Computed values

crystal; symmetry; functional; bulk modulus [GPa]
Co2Si; Pnma; r²SCAN; 235
ThFeSi; #109; r²SCAN; 107
ordered Ta₀.₆Nb₀.₄Ir₃; #166; r²SCAN; 346
Hf₄W₇Tc₃Zn₂; #123; r²SCAN; 210